First-principles data

We ran PET-MAD-S 1.6 (machine-learned potential) on Y2Pd5PtSi (Cm, No. 8) and found that its bulk modulus is 139 GPa.
We ran SevenNet-l3i5 (machine-learned potential) on Mg2Pt2ZnIn (P-4m2, No. 115) and found that its bulk modulus is 81 GPa.
When CaCuAs (I41md, No. 109) is calculated with PBEsol, the bulk modulus is 73 GPa.
When Pd2Pt8Ag (C2/m) is calculated with EAM (force field), the bulk modulus is 274 GPa.
We ran r²SCAN on Co2Ni3 (C2/m, No. 12) and found that its bulk modulus is 218 GPa.
We ran rVV10 on Mn2SnS6 (C2/m, No. 12) and found that its bulk modulus is 38 GPa.
We ran PET-OMAD-S (machine-learned potential) on MgCd3SSe3 (Pm, No. 6) and found that its bulk modulus is 51 GPa.
When Ti4NbN4 (I4/m, No. 87) is calculated with PET-OMat-S (machine-learned potential), the bulk modulus is 242 GPa.
We ran r²SCAN on Au3TaSe3S (R3m, No. 160) and found that its bulk modulus is 34 GPa.
When Au2InAlTe4 (I-42m, No. 121) is calculated with PBEsol, the bulk modulus is 53 GPa.
When Ag4Cl2IBr (I-4, No. 82) is calculated with PBEsol, the bulk modulus is 37 GPa.
When YPd2Sn (P63/mmc, No. 194) is calculated with PBEsol, the bulk modulus is 120 GPa.
We ran MACE-MPA-0 (machine-learned potential) on Pd2PtAl (P4/mmm, No. 123) and found that its bulk modulus is 169 GPa.
We ran r²SCAN on KTlTe2 (I4/mcm) and found that its bulk modulus is 18 GPa.
We ran PBEsol on Mg3VRh4 (R-3m, No. 166) and found that its bulk modulus is 155 GPa.
When MgCdSSe (Pm, No. 6) is calculated with PBEsol, the bulk modulus is 54 GPa.
We ran PET-OMat-S (machine-learned potential) on MgZn3Se2S2 (Cmm2, No. 35) and found that its bulk modulus is 58 GPa.
When SnGe5Si2 (I-4, No. 82) is calculated with r²SCAN, the bulk modulus is 73 GPa.
When Pd3Se (Cmcm, No. 63) is calculated with PBEsol, the bulk modulus is 134 GPa.
When Mo3Cu (Pm-3n, No. 223) is calculated with AM05, the bulk modulus is 261 GPa.
When TiTaCo2Al4 (P4mm) is calculated with HSE06, the bulk modulus is 143 GPa.
When Y2SnTe4 (C2/m) is calculated with PET-MAD-S 1.6 (machine-learned potential), the bulk modulus is 28 GPa.
When NaLiCuAs (Ama2) is calculated with SOGGA, the bulk modulus is 39 GPa.
When MgY2CoC (P4/mmm, No. 123) is calculated with PBEsol, the bulk modulus is 97 GPa.